{"formula": "TaNb2Te6", "sg": "C2/m", "xc": "r2SCAN+rVV10", "elastic constant (C46) [GPa]": 16.5}
{"formula": "alluaudite NaFe3(PO4)3", "xc": "r2SCAN+U", "elastic constant (C11) [GPa]": 216, "elastic constant (C12) [GPa]": 50.0, "elastic constant (C13) [GPa]": 82.1, "elastic constant (C22) [GPa]": 179, "elastic constant (C23) [GPa]": 68.0, "elastic constant (C33) [GPa]": 216}
{"formula": "Sr2Pd6Bi", "sg": "C2/m", "xc": "r2SCAN meta-GGA", "elastic constant (C11) [GPa]": 113, "elastic constant (C12) [GPa]": 61.3, "elastic constant (C13) [GPa]": 80.3, "elastic constant (C22) [GPa]": 129, "elastic constant (C23) [GPa]": 87.5, "elastic constant (C33) [GPa]": 117}
{"formula": "La4In3", "sg": "R-3", "xc": "r2SCAN meta-GGA", "elastic constant (C11) [GPa]": 72.9, "elastic constant (C12) [GPa]": 31.9, "elastic constant (C13) [GPa]": 22.3, "elastic constant (C33) [GPa]": 75.5, "elastic constant (C44) [GPa]": 13.9, "elastic constant (C14) [GPa]": -3.5}